Computed values

| crystal | symmetry | theory | ΔH_f [eV atom⁻¹] |
|---|---|---|---|
| Sc2Se3 (scandium(III) selenide) | Fddd, no. 70 | r2SCAN+rVV10 | -2.0 |
| MgCu2Ag | R-3, no. 148 | r2SCAN | -0.1 |